DFT results

* 4H-SiC (P6₃mc), B(C)–Ga(Si) complex, 4H polytype, charge -1, spin 1/2, on the hexagonal site of Si and the quasi-cubic site of C, about Cs symmetry, nucleus: Ga with 3 C at 1.98 Å and 1 B at 2.12 Å, part of the defect, 2.12 Å from the atom with the most spin: HSE (remark: the isotropic part lacks core polarization) isotropic ⁶⁹Ga hyperfine coupling a 84.9 MHz, axial ⁶⁹Ga hyperfine coupling b (A∥ = a + 2b) 77.7 MHz
* cleavage of the Si–O bond in Si(CH₃)(OH)₂-OSiH₃, a molecular model of low-k organosilicate glass, by the HF₂⁻ ion in water, microsolvated by 4 extra waters, 1 mol/L etchant, associative route, not the most favorable path found: ωB97M-V/C-PCM//B3LYP-D4 (remark: this method missed its lab check) Gibbs energy barrier at 25 °C (largest rise from the reactants or any minimum reached first) 60.6 kJ/mol
* La substituted at the W position in non-crystalline W₃₆Si₁₄N₅₀, site-averaged: r²SCAN (remark: not checked against measurements; a learned potential made the glass) substitution energy (against bulk La and bulk W) -0.97 eV
* Pca2_1 Hf₀.₅Zr₀.₅O₂:(La,Ce) with 6.25% La and 3.12% Ce on the cation sublattice and 1.56% charge-compensating V_O on the O sublattice, zero stress, one Zr₁₅Hf₁₄La₂CeO₆₃ SQS supercell, coherent switching, oxygen moving across the cation planes, Pbcm pathway: r²SCAN (remark: not checked against measurements) switching barrier 147.8 meV per formula unit, energy of the reversed state relative to the start, with the dopants left in place 0.1 meV per formula unit, spontaneous polarization (half the charge switched along c) 69.6 μC/cm²
* Ru(0001) + 1/4 ML O (hcp hollows, 2×2), band of the rock of CH3 bonded to Si (mixed with the antisymmetric Si-C stretch of CH3 bonded to Si; the 2nd highest in wavenumber of 3 such; 2 modes per cell) at the reacting site after the step SiMe3(NMe2) → SiMe3* + NMe2*, 1.0 nm² surface cell: r2SCAN+rVV10 (remark: such values missed their lab check in r2SCAN+rVV10; the product may have lower forms) harmonic wavenumber of the band's lowest mode 751 cm-1, harmonic wavenumber of the band's highest mode 758 cm-1
* wurtzite GaN, In(Ga)–V(Ga) complex, total spin moment of 3 μB in the 0 charge state and 2 μB in the -1 charge state: HISS (remark: the spin is unsure; such values missed their lab check) emission width at 0 K (electron capture at charge 0) 0.43 eV, emission width at 0 K (hole capture at charge -1) 0.41 eV
* HfO2/SiO2 on Si(110), Hf atom (bonded to 6 O at 1.98 to 2.28 Å; 3.4 Å from the defect's centre; 3.6 Å into the amorphous HfO2 from the SiO2/HfO2 interface nearest the channel's lower face) at an O vacancy (charge +2; 4.8 Å into the amorphous HfO2 from the SiO2/HfO2 interface nearest the channel's upper face) in a stack: r2SCAN ΔSCF on HSE06 geometries (remark: atoms' shifts narrowly missed their lab check; one small model of the interface; includes a wider rearrangement of the stack; without the defect, a final state kept from drawing electrons into an empty level; a final state kept from drawing electrons into an empty level; the frozen core made Hf's shifts 21% too large in test molecules) core-level Hf 4f binding-energy shift (relative to the same atom without the defect) 0.73 eV
* C on O's site with added H near the interface of amorphous Al2O3 on amorphous InGaZn4O7, 1.9 Å into the amorphous InGaZn4O7 from interface 1: HISS (remark: one site in one model; includes a wider rearrangement of the stack; the passivant doesn't stay bonded at the defect; its depth differs with its charge; not checked against measurements) binding energy (positive if bound) relative to a free H atom (charge +2 before and after) 2.25 eV
* reaction AlCpI2* → AlI2* + (Cp)* on Al/Cu-terminated η2-CuAl(001) (axes b < c < a): harmonic transition-state theory on optB88-vdW//rev-vdW-DF2 (remark: the same calculation in rev-vdW-DF2 missed its lab check on barriers; an adsorbate's ring lies on the surface, and has nearly left its metal) log10 of the forward rate constant in s⁻¹ (200 °C) 1.9, log10 of the forward rate constant in s⁻¹ (300 °C) 3.9, log10 of the forward rate constant in s⁻¹ (400 °C) 5.3
* amorphous In-Ga-Zn oxide (In:Ga:Zn = 1:2:1), O atom (neighbours Ga at 1.83 Å (which has 4 O), Ga at 1.85 Å (5 O), Zn at 1.97 Å (4 O), Ga at 2.31 Å (4 O); 3.03 Å from the defect) at an O vacancy (charge 0; the missing O was bonded to 1 In and 2 Ga; nearest metals Ga at 1.5 Å, Ga at 1.6 Å, In at 2.3 Å, Zn at 2.9 Å and Zn at 2.9 Å): LAK on r2SCAN geometries (remark: such values missed their lab check; a learned potential made the glass) quadrupole coupling C_Q of ¹⁷O -2.63 MHz, field-gradient asymmetry η 0.39
* AlN(10-10), with one NH2 on each top Al and one H on each top N, band of the scissor of NH2 bonded to Al (mixed with the scissor of NH2 bonded to Hf; 4 modes per cell) at the reacting site before the step N-H* + N-Hf(NH2)3* → (N)2Hf(NH2)2* + NH3 (earlier: HfCl4 binds at N-H and loses Cl as HCl, then NH3 replaces the grafted group's Cl with NH2, releasing HCl (three times)), 0.9 nm² cell: r2SCAN+rVV10 (remark: not checked against measurements) infrared intensity (per cell, field normal to the surface) 43 km/mol
* O vacancy with added H near the interface of monoclinic HfO₂(001) on amorphous SiO₂, m-HfO₂ side of interface 2, defect-interface separation 0.5 Å: r²SCAN (remark: one site in one model; a metastable level in HSE06; the passivant doesn't stay bonded at the defect; includes a wider rearrangement of the stack; its depth differs with its charge; the same calculation in HSE06 missed its lab check) transition level above valence band of monoclinic HfO2 (+3/+2) 2.42 eV, transition level above valence band of monoclinic HfO2 (+2/+1) 1.16 eV
* amorphous Ga-Zn-O with Ga:Zn = 5:1, O atom (bonded to 3 Ga; 2.84 Å from the defect) at an O vacancy with one H 2.0 Å away (charge -1; as H on metal; the missing O was bonded to 3 Ga; the metals nearest to the vacant site are Ga at 1.2 Å, Ga at 1.5 Å, Ga at 2.9 Å, Ga at 3.3 Å and Ga at 3.5 Å): r²SCAN (remark: not checked against measurements; a learned potential made the glass; metals trap two of the electrons; includes a lasting rearrangement of the glass; without the cell's charged background, about 0.2 eV higher per unit of positive charge; with the core hole its sign may differ) initial-state O 1s binding-energy shift (relative to its element's mean in the defect-free film) 0.84 eV, initial-state O 1s binding-energy shift (relative to the same atom without the defect) 0.22 eV
* a free-standing (111) film of 5 cation layers cut from cubic (fluorite, Fm-3m) CeO2, with 5 HF taken up on each face per 51 Å² cell: r2SCAN+rVV10 (remark: not checked against measurements; some molecules are loosely bound and turn easily; sensitive to the arrangement of H) magnitude of the difference between its faces' vacuum levels 0.00 eV, change in ionisation energy from the bare film (from the bulk band edge, mean of both faces) 1.37 eV
* pseudomorphic Si on Si0.75Ge0.25(001), Si atom (bonded to 4 Si at 2.36 to 2.37 Å; 2.5 Å from the defect's centre; 0.7 Å into the Si from the interface) at interstitial H (charge -1; 1.9 Å into the Si from the interface) in a stack: PBEsol ΔSCF on HSE06 geometries (remark: atoms' shifts narrowly missed their lab check; one small model of the interface; the frozen core made Si's shifts 12% too large in test molecules) core-level Si 2p binding-energy shift (relative to the same atom without the defect) -0.30 eV, initial-state part of the Si 2p shift (relative to the same atom without the defect) -0.30 eV, final-state (screening) part of the Si 2p shift (relative to the same atom without the defect) 0.00 eV
* Nb (Im3̄m), substitutional Pd on the Nb site at the 1/2⟨111⟩ screw dislocation, b = 1/2⟨111⟩, line direction ⟨111⟩, defect spacing of 8.5 Å along the line: RPBE on PBEsol geometries (remark: the same calculation in r2SCAN missed its lab check in other metals; only the best place tried, as it's hardly bound or is repelled) binding energy to the dislocation (positive if they attract) -0.07 eV
* SiH2(NHtBu)2 adsorbed on hydroxylated wurtzite ZnO(0001), with 5.6 bridging OH per nm², not dissociated, surface concentration 0.69E14 cm-2: r2SCAN+rVV10 (remark: the slab has an unscreened polarization field; a bond of the surface opens) shortest bond from adsorbate N to surface Zn 2.16 Å, shortest bond from adsorbate Si to surface O 1.71 Å, shortest bond from adsorbate H to surface Zn 1.66 Å, shortest hydrogen bond (N-H···O, from the adsorbate's H to the acceptor) 1.82 Å, largest change in Si-H bond length on adsorption 0.214 Å, largest change in Si-N bond length on adsorption 0.130 Å
* Zr₂Al₂O₇ (amorphous), reaction Zr-O + H2 → Zr-H + H-O of one molecule with one Zr-O bond, reactant state with adjacent molecule, typical Zr–O bond 2.16 Å, attacked Zr with 6 O, leaving O bonded to 1 Al and 2 Zr, angles to the bond 117° and 125°: r2SCAN+rVV10 (remark: a learned potential made the glass) Bader charge of the attacked Zr 2.69 e, Bader charge of the leaving O -1.49 e, Bader charge of the molecule's attacking H 0.02 e, Bader charge of the transferred H -0.02 e
* ordered In₀.₂₅Al₀.₇₅As (P4̄3m), Hf(Al), alloy with an ordered atomic arrangement: DD-RSH-CAM (remark: this method missed its lab check on levels) zero phonon line (hole capture at charge 0) 1.68 eV, relaxation energy (hole capture at charge 0) 0.12 eV, emission peak if radiative (hole capture at charge 0) 1.56 eV, emission width at 300 K (hole capture at charge 0) 0.18 eV
* Hf impurity at the fcc-Cu Σ13(320)[001] STGB, most stable site, solute coverage of 1 atom per 0.69 nm²: r²SCAN shortest Hf-Cu distance from the solute 2.72 Å, Bader charge of the Hf solute 1.65 e, Voronoi volume of the Hf solute 14.7 Å³
* α-cristobalite SiO₂(101) surface with 4.9 Si-CH₃ groups per nm², etch step (*O)3Si(CH3) + HF(g) → (*O)2SiF(CH3) + *OH (HF breaking the Si-O back bond), cell area 1.63 nm²: HSE06-D3(BJ)//r2SCAN+rVV10 (remark: r2SCAN+rVV10 missed its lab check on barriers; a higher saddle may lie on the way; the saddle covers only a later part of the step; the saddle covers only part of the step) reverse barrier 0.35 eV
* amorphous mixed oxide of indium, gallium and zinc in the atomic proportions 4:1:1, In atom (neighbours O at 2.10, 2.13, 2.14 and 2.15 Å; H at 1.85 Å; nearest metal In at 3.15 Å; 1.85 Å from the defect) at an O vacancy with one H 2.5 Å away (charge -1; as H on metal; the missing O was bonded to 4 In; the metals nearest to the vacant site are In at 1.9 Å, In at 2.0 Å, In at 2.0 Å, In at 2.4 Å and In at 3.7 Å): r²SCAN (remark: not checked against measurements; a learned potential made the glass; the structure isn't a minimum in HSE06; it may ionize in a larger cell; metals trap two of the electrons, and in HSE06 such forms are almost never as stable as charge +1; includes a lasting rearrangement of the glass; without the cell's charged background, about 0.2 eV higher per unit of positive charge; with the core hole its sign may differ) initial-state In 1s binding-energy shift (relative to its element's mean in the defect-free film) 0.34 eV, initial-state In 1s binding-energy shift (relative to the same atom without the defect) 0.04 eV
* Ta (Im-3m), randomly placed Ir atoms on Ta sites, 3.0 per 100 lattice sites: r2SCAN on PBEsol geometries density of states at the Fermi level 1.1 states/(eV atom)
* amorphous mixed oxide of indium, gallium and zinc in the atomic proportions 3:1:1, In atom (neighbours O at 2.10, 2.11, 2.14 and 2.20 Å; H at 1.83 Å; nearest metal In at 3.18 Å; 1.83 Å from the defect) at an O vacancy holding one H (charge +1; as H on metal; the missing O was bonded to 3 In and 1 Zn; nearest metals In at 2.1 Å, In at 2.2 Å, Zn at 2.2 Å, In at 2.4 Å and Ga at 2.9 Å): LAK on r2SCAN geometries (remark: such values missed their lab check, which had only other elements; a learned potential made the glass; the sign means little, as η is near 1) quadrupole coupling C_Q of ¹¹⁵In 190 MHz, field-gradient asymmetry η 0.98